{"formula": "V2MoSi", "sg": "Ama2", "case": "(110) surface, 7.7 Å film", "xc": "HSE", "theoretical band-gap energy [eV]": 0.00}
{"formula": "Ti2As", "sg": "I4/mmm", "xc": "BEEF-vdW", "theoretical band-gap energy [eV]": 0.00}